Computed values

rev-vdW-DF2 predicts that RhH(CO)4* → Rh(CO)4* + H* on Rh(111) precovered with 6.0 NH/nm² (supercell area of 1.01 nm²) (remark: the layer rearranges into a higher form than its reference, and a lower one may exist) has a length of the breaking Rh-H bond in the transition state of 2.35 Å, an imaginary frequency of the transition state (magnitude, rigid slab) of 123 1/cm, a q_Bader(ads) at the TS of -0.75 e and a ΔE_ZPE‡ for the forward reaction of -0.01 eV.